Computed values

formula & space group & theory & TDDFT principal electron energy-loss peak position [eV] \\
\hline
W₅B₄C₃ & P-6m2 & time-dependent r2SCAN & 27.0 \\